beta-Ga2O3 in C2/m, Li on Ga's site next to N on O's site, charge 0, spin 1/2, on the O site with 3 Ga at a mean 1.91 Å and the Ga site with 6 O at a mean 2.00 Å, about C1 symmetry, nucleus: Ga with 5 O at 1.94 to 2.03 Å and 1 N at 2.11 Å, 2.11 Å from the atom with the most spin; HSE06; C_Q(⁶⁹Ga): 13.4 MHz; nuclear quadrupole coupling asymmetry η: 0.81; Voronoi spin population of the atom: -0.002 electrons; atomic s spin population ρ_s (PAW sphere): -0.003 electrons; PAW-sphere p spin population of the atom: -0.004 electrons; integrated d spin density inside the atomic PAW sphere: 0.002 electrons
GaN (gallium nitride), defect pair of interstitial nitrogen and manganese on the gallium site, charge -1, spin 2, about Cs symmetry, nucleus: Ga with 5 N at 1.93 to 2.03 Å, 3.16 Å from the atom with the most spin; DD-PBE0 on HSE06 geometries; C_Q(⁶⁹Ga): 27.1 MHz; Voronoi spin population of the atom: 0.010 electrons